| formula | symmetry | system | theory | work function Φ [eV] |
|---|---|---|---|---|
| Ni3AgAl4 | P4/mmm | (110) surface, 10.2 Å film | DFT-PBEsol | 4.71 |